DFT results

| formula | symmetry | case | functional | result |
|---|---|---|---|---|
| trigonal GaScCu<sub>2</sub>O<sub>4</sub> | P-3m1 | H at an interstitial site (H<sub>i</sub>) | r2SCAN with HSE06 band edges | transition level above valence band (0/-1) 2.25 eV; transition level below conduction band (0/-1) 0.27 eV |
| orthorhombic Cd<sub>2</sub>HgSeS<sub>2</sub> | Cmc2<sub>1</sub> | antisite Se on the S sublattice (Se<sub>S</sub>), under the most favorable growth conditions for the defect | r2SCAN+rVV10 with HSE06 band edges | formation energy with Fermi level in mid gap 0.03 eV |